BaSbCl (Cc) was studied in PBE (remark: doubtful: the gap is so narrow that the bands may be crossed or inverted), where its theoretical smallest direct gap equals 0.302 eV.
Within HSE06@PBE, WMoS$_3$Te (Pmn2$_1$, No. 31) is found to have a theoretical smallest direct gap of 1.678 eV.
A two-dimensional structure of ordered InSe$_{0.5}$S$_{0.5}$ (R3m, No. 160) (1 ML) was studied in HSE06@PBE, where its theoretical smallest direct gap equals 2.530 eV.
Within r2SCAN, the InGaAlBSb$_4$(010) surface (Cm, No. 8) (film 10.7 angstroms in thickness) is found to have a theoretical smallest direct gap of 0.873 eV.
Within PBE0@PBE, the HfSnS$_4$(110) surface (I4$_1$/a, No. 88) (film 8.8 angstroms in thickness) is found to have a theoretical smallest direct gap of 2.441 eV.
The (100) surface of GaAl2As3 (I-4m2) (8.0 Å film) was studied in HSE06@PBE, where its theoretical smallest direct gap equals 2.284 eV.
Within HSE06, InAlS$_3$ (Cm, No. 8) is found to have a theoretical smallest direct gap of 2.785 eV.
Within HSE06, the CdIn$_4$As$_4$S(11$\bar{2}$0) surface (R3m, No. 160) (film 6.5 angstroms in thickness) is found to have a theoretical smallest direct gap of 1.408 eV.